- Mg2La3Al7 [R-3m], neutral La vacancy (20-fold site), 48-atom cell: HSE12s+SOC density of states within about 0.4 eV of the Fermi level 0.311 states/eV per atom
- PbCd₄SeTe₄ [Fmmm, No. 69]: BLYP density of states within about 0.4 eV of the Fermi level 0.351 states/eV per atom
- YPd2Si [Pnma]: rMS-RPBEl density of states within about 0.4 eV of the Fermi level 0.399 states/eV per atom
- CaMg₄Ir [Pmma, No. 51], Co dopant on an Ir site, 1 in 4: r²SCAN density of states within about 0.4 eV of the Fermi level 0.526 states/eV per atom
- Pt₄Cu₂Al₉ [P3m1, No. 156]: OFR2 density of states within about 0.4 eV of the Fermi level 0.198 states/eV per atom
- PtBi₂Se [R-3m, No. 166]: vdW-DF3-opt2 density of states within about 0.4 eV of the Fermi level 0.484 states/eV per atom
- Co3Pt2Cu7 [P2/m]: r²SCAN+rVV10 density of states within about 0.4 eV of the Fermi level 0.454 states/eV per atom, spin polarisation near the Fermi level -34.81 %, largest spin moment on one atom 2.046 μB
- TiWMn4 [F-43m], Mg substituting for Ti, 1 in 4: r²SCAN+rVV10 density of states within about 0.4 eV of the Fermi level 1.257 states/eV per atom
- Au₈Ag₃Ga₂ [Cmmm, No. 65], neutral Ag on the Au site (9-fold site), 26-atom cell: HSE density of states within about 0.4 eV of the Fermi level 0.261 states/eV per atom
- BaSrPtZn [R3m, No. 160], K dopant on a Sr site, 1 in 7: r²SCAN density of states within about 0.4 eV of the Fermi level 0.666 states/eV per atom
- TiRhP [P31m, No. 157], Se dopant on a P site (next to 6 Rh and 3 Ti), 1 in 9: DFT-LDA density of states within about 0.4 eV of the Fermi level 0.672 states/eV per atom
- Ti3Ir [Fm-3m], neutral Ti vacancy (next to 8 Ti), 32-atom cell: r²SCAN+rVV10 density of states within about 0.4 eV of the Fermi level 1.373 states/eV per atom
- MgPtSn [F-43m, No. 216]: MS2 density of states within about 0.4 eV of the Fermi level 0.422 states/eV per atom
- Pd₆SnBi₂ [Cm, No. 8], Sb dopant on a Sn site, 1 in 4: BEEF-vdW density of states within about 0.4 eV of the Fermi level 0.394 states/eV per atom
- Cu₂CdGeSe₂Te₂ [Fmm2, No. 42], Bi dopant on a Te site, 1 in 8: vdW-DF3-opt2 density of states within about 0.4 eV of the Fermi level 0.215 states/eV per atom
- Zr₈C₄O [P-4m2, No. 115], neutral C vacancy (site 3 of 3), 26-atom cell: GGA-PBEsol density of states within about 0.4 eV of the Fermi level 0.626 states/eV per atom
- Pt₄Pd₅In₄ [P-1, No. 2], Ga dopant on an In site, 1 in 8: OFR2 density of states within about 0.4 eV of the Fermi level 0.433 states/eV per atom
- Zr₂PtGe₂ [P4/mbm, No. 127], neutral Zr vacancy, 30-atom cell: vdW-DF2 (remark: doubtful: the average over energy may be far from the value at the Fermi level itself, and can even change the other way) density of states within about 0.4 eV of the Fermi level 0.499 states/eV per atom
- Ag2GaGeTe4 [I-4], neutral Ge-on-Ag antisite (site 1 of 2), 32-atom cell: HISS density of states within about 0.4 eV of the Fermi level 0.294 states/eV per atom
- WMn₄Al [F-43m, No. 216]: MS-PBEl density of states within about 0.4 eV of the Fermi level 0.877 states/eV per atom, spin polarisation near the Fermi level 32.79 %, largest spin moment on one atom 1.034 μB
- BaPtN [P4₂/mmc, No. 131], neutral O at an interstitial site, 24-atom cell: AM05 density of states within about 0.4 eV of the Fermi level 0.335 states/eV per atom
- Zr₃InC [Pm-3m, No. 221], Nb dopant on a Zr site, 4.17% Nb: GGA-PBEsol density of states within about 0.4 eV of the Fermi level 0.546 states/eV per atom
- Ta₃NbV₂N₃ [P1, No. 1]: MS2 density of states within about 0.4 eV of the Fermi level 0.483 states/eV per atom
- Ge₅Si₂C [Cmm2, No. 35], neutral Cu at an interstitial site, 32-atom cell: r²SCAN density of states within about 0.4 eV of the Fermi level 0.158 states/eV per atom